Crystal  Symmetry  Case  Method  Result
Sr3CaIr2O9  P21/c  (100) surface, ending in half a plane of Ca over O and Sr  r2SCAN  change in distance of the outermost Ca atoms from the slab midplane on relaxation -0.15 Å
LaCuOSe  P4/nmm  (102)-oriented surface, top layer CuO, then Se  r2SCAN  change in distance of the outermost Cu atoms from the slab midplane on relaxation -0.62 Å; change in distance of the outermost O atoms from the slab midplane on relaxation -0.04 Å
olivine-type Mg2SiSe4  -  (100)-oriented surface, top layer Mg, then 2 Se  r2SCAN  change in distance of the outermost Mg atoms from the slab midplane on relaxation -1.65 Å
In6MoO12  R-3  (0001) surface, ending in 3 O over 3 O and 3 In  r2SCAN  change in distance of the outermost O atoms from the slab midplane on relaxation 0.02 Å
epsilon-Cu3Sn  Pmmn  (100)-oriented surface, top layer Cu3Sn, then Cu3Sn  r2SCAN  change in distance of the outermost Cu atoms from the slab midplane on relaxation -0.07 Å; change in distance of the outermost Sn atoms from the slab midplane on relaxation 0.24 Å
CaIr2Si2  I4/mmm  (101)-oriented surface, top layer a half-occupied layer of Ca, then Ir  r2SCAN  change in distance of the outermost Ca atoms from the slab midplane on relaxation -0.11 Å
C15 Laves phase CeIr2  -  (110)-oriented surface, top layer a half-occupied layer of CeIr, then Ir  r2SCAN  change in distance of the outermost Ce atoms from the slab midplane on relaxation -0.17 Å; change in distance of the outermost Ir atoms from the slab midplane on relaxation -0.40 Å
Ba4In2Te2S5  P4/mbm  (101)-oriented surface, top layer a half-occupied layer of S, then S and BaInS  r²SCAN+rVV10  change in distance of the outermost S atoms from the slab midplane on relaxation -0.10 Å
CsNdO2  P6_3/mmc  (0001)-oriented surface, top layer a half-occupied layer of Cs, then O  r2SCAN  change in distance of the outermost Cs atoms from the slab midplane on relaxation -0.32 Å
Pd2Ag  I4/mmm  (101)-oriented surface, top layer Pd, then Ag  r2SCAN  change in distance of the outermost Pd atoms from the slab midplane on relaxation -0.15 Å
TaAs2  C2/m  (20-1)-oriented surface, top layer As, then As and Ta  r2SCAN  change in distance of the outermost As atoms from the slab midplane on relaxation 0.01 Å
Y2(CN2)3  R-3c  (01-12) surface, ending in N over C  r2SCAN  change in distance of the outermost N atoms from the slab midplane on relaxation -0.15 Å
CaNb2O6  C2/m  (001)-oriented surface, top layer a half-occupied layer of Ca, then O  r2SCAN  change in distance of the outermost Ca atoms from the slab midplane on relaxation -0.47 Å
KLiYF5  P2_1/c  (010)-oriented surface, top layer Li, then F, F, K, F, F and F  r2SCAN  change in distance of the outermost Li atoms from the slab midplane on relaxation -0.64 Å
Ba2BiAlS5  Cmc2_1  (100)-oriented surface, top layer Ba2BiAlS5, then Ba2BiAlS5  r²SCAN+rVV10  change in distance of the outermost Ba atoms from the slab midplane on relaxation -0.10 Å; change in distance of the outermost Bi atoms from the slab midplane on relaxation -0.16 Å; change in distance of the outermost Al atoms from the slab midplane on relaxation -0.55 Å
BaSrZnAs2  Cmc2_1  (100)-oriented surface, top layer BaSrZnAs2, then BaSrZnAs2  r²SCAN+rVV10  change in distance of the outermost Sr atoms from the slab midplane on relaxation -0.21 Å; change in distance of the outermost As atoms from the slab midplane on relaxation 0.03 Å; change in distance of the outermost Ba atoms from the slab midplane on relaxation 0.05 Å; change in distance of the outermost Zn atoms from the slab midplane on relaxation -0.14 Å